Computed values

compound  symmetry  case  method  remark  result
a 5-layer stack of InSe in AbbA BccB CaaC BccB CaaC stacking  -  sites lettered from the bottom, anions in capitals  optB86b-vdW  not checked against measurements  lattice constant (fixed at the monolayer value) 4.022 angstrom; out-of-plane potential difference (top minus bottom, in vacuum) -14.0 mV; perpendicular 2D polarization P_⊥ (positive from bottom to top) -0.124 pC/m
ordered Ga₀.₇₅Al₀.₂₅P  P-43m  Mn_Ga, chemically ordered alloy  r²SCAN with HSE06 band edges  this method missed its lab check on levels  ZPL (e⁻ capture at q = 0) 1.62 eV; Franck–Condon shift for electron capture at charge 0 0.24 eV; average phonon energy ⟨ħω⟩ for electron trapping at a defect of charge 0 34 meV; S (Huang–Rhys, lower bound) for e⁻ capture at q = 0 7.0; classical electron capture barrier ΔE_b (initial charge 0) 1.98 eV; emission linewidth at 300 K for electron capture by the 0 charge state 0.28 eV
aqueous oxidation of the SiH₂-Si back bond at an edge site of an H-capped Si10 cluster modelling silicon (100), by H₂O₂ with HF  -  3 additional explicit water molecules, 1 M preassociated etchant, single-step oxidation  ωB97M-V/C-PCM//B3LYP-D4  this method missed its lab check  relative Gibbs energy of the pre-reactive complex (25 °C, separated reactants as zero) 32.1 kJ/mol; relative Gibbs energy of the TS referenced to separated reactants (2 Si-O bonds formed, Si-Si bond broken, O-O bond broken, 4 H transferred, 25 °C) 136.9 kJ/mol; free energy of the product complex with respect to the isolated reactants at 25 °C -442.6 kJ/mol
bare InP(110) surface  -  etch step CCl4(g) → CCl3 (near the surface, with no covalent bond to it) + Cl (on 1 In) (CCl4 breaking its C-Cl bond), 1.47 nm² supercell  rev-vdW-DF2//r²SCAN+rVV10  not checked against measurements  E_ads before reaction (negative = bound) -0.40 eV; energy of the product relative to the separated reactants 0.09 eV